DFT (PBE) predicts that O6Si2Sn (C2) (pressurized to 3 GPa) has a mean electron effective mass of 0.56 m_e. PW91 gives O4SiTi (Cmmm) a mean electron effective mass of 0.84 m_e. DFT (PBEsol) gives GeHf2O8Si (I-4m2) (under +1.5% shear between [110] and [001]) a mean electron effective mass of 0.55 m_e. RPBE+D3 predicts that MgO (Fm-3m) has a mean electron effective mass of 0.35 m_e. DFT-LDA predicts that BN (P63/mmc) (+0.5% biaxial strain in the (0001) plane) has a mean electron effective mass of 0.49 m_e. r2SCAN meta-GGA gives Ga2La3Lu3O10 (Fmm2) a mean electron effective mass of 1.24 m_e. DFT (PBEsol) gives Cs2I6Pt (Fm-3m) (under biaxial strain of +0.8% in the (111) plane) a mean electron effective mass of 0.34 m_e. r2SCAN meta-GGA predicts that Na2Hf3Cl8 (R3m) (+4.5% biaxial strain in the (11-20) plane, other dimensions held) has a mean electron effective mass of 1.08 m_e. DFT (PBEsol) predicts that GaN2Y (P3m1) has a mean electron effective mass of 0.14 m_e. r2SCAN meta-GGA predicts that Li3TaO4 (Pmn21) has a mean electron effective mass of 0.69 m_e. DFT (PBE) gives Mg2Se3TeZn2 (Fmm2) (under biaxial strain of -1.5% in the (001) plane) a mean electron effective mass of 0.14 m_e. PBE+D3(BJ) gives GaIn3S2Se2 (P3m1) (under biaxial strain of +3% in the (0001) plane, other dimensions fixed) a mean electron effective mass of 0.20 m_e.